Calculated properties

We ran PBEsol ΔSCF on r2SCAN+rVV10 geometries on a surface Al atom (bonded to 3 O, and to F of the adsorbate; 0.3 Å above the adsorbate-free surface's top heavy atom; one of 3 alike) beside the adsorbed product of the step WF5* → WF4* + F* (earlier: WF6 dissociates at its bond to F) on bare (0001) surface of α-Al2O3 (coverage = 0.73/nm2) (remark: its lab check passed, but had no case like this; the product may have lower forms) and found that its Al 2p3/2 BE shift from the substrate signal is 0.79 eV.